Compound, Space group, System, Method, Remark, Highest phonon wavenumber at q = 0 (without LO–TO splitting) [cm⁻¹]
cesium magnesium lead chloride Cs2MgPbCl6, Fm-3m, -, PET-MAD-S 1.6 (machine-learned potential), without LO-TO splitting, 281
PbB2SnO6, R-3, +3% [0001] uniaxial strain, DFT (r2SCAN), without LO-TO splitting, 1232
cesium lithium zinc telluride CsLiZnTe2, P3m1, -, DFT (PBEsol), without LO-TO splitting, 329
lanthanum germanide LaGe2, I41/amd, using the LaSi2 cell parameters, DFT-LDA, without LO-TO splitting, 285
rhombohedral V2O3, -, under biaxial strain of -3.6% in the (10-10) plane, DFT (PBEsol), doubtful; without LO-TO splitting, 672
D03 Ta3W, Fm-3m, -, hybrid DFT (HSE06), without LO-TO splitting, 181
zirconium titanium germanide ZrTiGe, P-62m, -, MACE-MPA-0 (machine-learned potential), without LO-TO splitting, 275
ordered BeZnSe1.5Te0.5, R3m, -, PET-MAD-S 1.6 (machine-learned potential), without LO-TO splitting, 551
intermetallic ScTiAg8, P4/m, -, DFT (r2SCAN), without LO-TO splitting, 216
intermetallic MgRuGa, Pmmm, under biaxial strain of +0.8% in the (100) plane, HISS, without LO-TO splitting, 304
ZnN2F2, C2/m, under 1 GPa pressure, rVV10, doubtful: the cell may not be fully relaxed; without LO-TO splitting, 2322
PbN3Cl, P21/m, -, DFT (r2SCAN), without LO-TO splitting, 2099